{"compound": "monoclinic PbCs4O4(101)", "space_group": "P21/c", "system": "terminated by 2 O over O, from the bulk band edges", "method": "DFT-HSE06", "electron affinity (EA) [eV]": 1.1}
{"compound": "orthorhombic HgCs3Cl5(001)", "space_group": "Pnma", "system": "terminated by Cl over Cl and 2 Cs", "method": "r2SCAN+rVV10", "filled surface-state level above Ev [eV]": 0.47, "directionally averaged tensile surface stress [N/m]": -0.1}
{"compound": "tetragonal BiMgBaF", "space_group": "P4/nmm", "system": "point defect Al(Mg), optimal growth conditions for forming the defect", "method": "r2SCAN+rVV10 with HSE06 band edges", "formation energy in the +1 charge state with the Fermi level at the valence band maximum [eV]": -0.52, "formation energy in the 0 charge state with the Fermi level at the valence band maximum [eV]": 0.96}
{"compound": "monoclinic Sr5BaO6", "space_group": "C2/m", "method": "DFT-r2SCAN", "ΔHf [eV atom⁻¹]": -2.9}
{"compound": "hexagonal InHo2(10-10)", "space_group": "P63/mmc", "system": "terminated by a half layer of Ho over HoIn", "method": "DFT-r2SCAN", "directionally averaged tensile surface stress [N/m]": 0.7}
{"compound": "cubic PtTmSb", "space_group": "F-43m", "system": "point defect Se(Sb), optimal growth conditions for forming the defect", "method": "r2SCAN with HSE06 band edges", "formation energy in the +1 charge state with the Fermi level at the valence band maximum [eV]": 1.57, "formation energy in the 0 charge state with the Fermi level at the valence band maximum [eV]": 2.18}
{"compound": "MgMoN2", "space_group": "P63/mmc", "system": "Mo on Mg's site, in the growth that favours it most", "method": "r2SCAN with HSE06 band edges", "remark": "further charges may be stable", "formation energy with the Fermi level at midgap [eV]": 2.18}
{"compound": "orthorhombic zirconium dioxide", "space_group": "Pca21", "system": "neutral point defect v(O), Wyckoff 4a, (x, y, z) = (0.23, 0.96, 0.75), O-rich chemical potentials", "method": "DFT-r2SCAN", "formation enthalpy [eV]": 6.3}
{"compound": "wurtz-kesterite SnZnLi2Se4", "system": "point defect Zn(Sn)", "method": "r2SCAN with HSE06 band edges", "remark": "further charges may be stable", "unpaired-spin count for q = +2": 0.00, "unpaired-spin count for q = 0": 0.00, "unpaired-spin count for q = -1": 1, "unpaired-spin count for q = -2": 0.00}
{"compound": "orthorhombic Bi3B5O12", "space_group": "Pnma", "system": "point defect Pb(Bi), on the 4c site with fractional coordinates (0.04, 0.25, 0.19)", "method": "r2SCAN+rVV10 with HSE06 band edges", "remark": "further charges may be stable", "300 K emission peak width (FWHM) for capture of a CBM electron by the 0 charge state [eV]": 0.80}
{"compound": "CuAu-I ordered In0.5Ga0.5As", "space_group": "P-4m2", "system": "(v(As) + Si(Ga)) complex, atomically ordered alloy", "method": "DFT-r2SCAN", "(2+/+) level relative to the valence band maximum [eV]": -0.13, "(+/0) level relative to the valence band maximum [eV]": 0.20}
{"compound": "MgSiAsP", "space_group": "Cc", "system": "O on As's site", "method": "DFT-HSE06", "(+/0) level relative to the valence band maximum [eV]": 0.95, "(+/0) level's depth below the conduction band minimum [eV]": 0.92, "(0/−) level relative to the valence band maximum [eV]": 1.25, "(0/−) level's depth below the conduction band minimum [eV]": 0.62}
{"compound": "Cu2HgSiS4", "space_group": "Pmn21", "system": "neutral S vacancy, site 2a at 0 0.71 0.66, S-rich", "method": "DFT-r2SCAN", "formation enthalpy [eV]": 2.0}
{"compound": "triclinic Mo3FeS4(010)", "space_group": "P-1", "system": "terminated by FeS over S, from the bulk band edges", "method": "DFT-r2SCAN", "ionization energy [eV]": 5.0}
{"compound": "trigonal Sc2CF2", "space_group": "P-3m1", "system": "point defect Zr(Sc), optimal growth conditions for forming the defect", "method": "r2SCAN+rVV10 with HSE06 band edges", "formation energy with the Fermi level at midgap [eV]": 0.11}
{"compound": "AgCuZnSiTe4", "space_group": "I-4", "system": "Mg on Cu's site, in the growth that favours it most", "method": "r2SCAN+rVV10 with HSE06 band edges", "remark": "further charges may be stable", "formation energy in the +1 charge state with the Fermi level at the valence band maximum [eV]": 0.40, "formation energy in the 0 charge state with the Fermi level at the valence band maximum [eV]": 1.36}
{"compound": "orthorhombic trinickel boride(100)", "space_group": "Pnma", "system": "terminated by Ni over B", "method": "DFT-r2SCAN", "outward displacement of the outermost Ni atoms relative to the slab centre [angstrom]": -0.26}
{"compound": "zinc-blende gallium(III) arsenide", "space_group": "F-43m", "system": "(v(Ga) + O(As)) complex", "method": "DFT-HSE06", "remark": "v_Ga can rearrange into a lower defect", "Eb for Fermi energy at the valence band edge (> 0 is attractive) [eV]": 1.32, "Eb for Fermi energy at mid-gap (> 0 is attractive) [eV]": 1.99, "Eb for neutral defects (> 0 is attractive) [eV]": 2.36}
{"compound": "V2P4S13", "space_group": "P-1", "system": "(001) surface, ending in S over S, from the bulk band edges", "method": "r2SCAN+rVV10", "ionization energy [eV]": 6.5}
{"compound": "K2NiF4-type MgRb2F4(100)", "space_group": "I4/mmm", "system": "terminated by MgRb2F4 over MgRb2F4, from the bulk band edges", "method": "DFT-HSE06", "ionization energy [eV]": 8.1}
{"compound": "SnO", "space_group": "P4/nmm", "system": "H migration by the interstitial mechanism, tetragonal, charge +1", "method": "DFT-HSE06", "Em in the (0 0 1) plane [eV]": 0.43}
{"compound": "V4Al23", "space_group": "P63/mmc", "system": "(0001) surface, ending in half a plane of Al over 4 Al", "method": "DFT-r2SCAN", "vacuum work function [eV]": 4.2}
{"compound": "Zr10Si7", "space_group": "P-31m", "system": "(0001) surface, ending in 2 Zr over Zr3Si3", "method": "DFT-r2SCAN", "vacuum work function [eV]": 2.8}
{"compound": "Ta2O5", "space_group": "Pmmn", "system": "(110) surface, ending in O over TaO", "method": "DFT-r2SCAN", "surface energy γ [J/m2]": 0.8}
{"compound": "rhombohedral boron carbide(10-11)", "system": "terminated by a half layer of B over B and 2 B, from the bulk band edges", "method": "DFT-HSE06", "electron affinity (EA) [eV]": 3.9}
{"compound": "tetragonal Ga3Y5(001)", "space_group": "P4/ncc", "system": "terminated by Ga over 4 Y", "method": "DFT-r2SCAN", "directionally averaged tensile surface stress [N/m]": -0.1}
{"compound": "monoclinic MnP2O7(010)", "space_group": "P21/c", "system": "terminated by O over O, from the bulk band edges", "method": "DFT-HSE06", "electron affinity (EA) [eV]": 6.1}
{"compound": "monoclinic Cd2Br3F", "space_group": "C2/m", "method": "DFT-HSE06", "calculated monolayer energy gap [eV]": 4.49}
{"compound": "orthorhombic potassium aurate(011)", "space_group": "Pmmm", "system": "terminated by O over KAu", "method": "DFT-r2SCAN", "surface energy γ [J/m2]": 0.3}
{"compound": "orthorhombic AlHS", "space_group": "Pnnm", "method": "r2SCAN+rVV10", "basal spacing of the crystal [angstrom]": 5.84, "minimum interatomic separation between neighbouring layers [angstrom]": 2.69}
{"compound": "monoclinic bismuth manganite", "space_group": "C2/c", "method": "DFT-r2SCAN", "cell volume per atom [A^3/atom]": 12}
{"compound": "monoclinic CoC2O4·2H2O(001)", "space_group": "C2/c", "system": "terminated by 2 O over CH2, pattern: 1 of 2 that end so", "method": "r2SCAN+U+rVV10", "surface energy γ [J/m2]": 0.3}